Simulation summary

HfO₂/GaAs(110) interface with a nearby oxygen vacancy (4.2 Å into the amorphous HfO2 from interface 1, the upper (110) face of GaAs against HfO2, at a site bonded to 4 Hf) was studied in HSE06 (remark: one site in one model; shallow levels aren't counted; the defect moves or rebonds away from this site; a lower structure may be missing), where its thermodynamically stable charge state for all Fermi levels in the GaAs gap equals 2 e.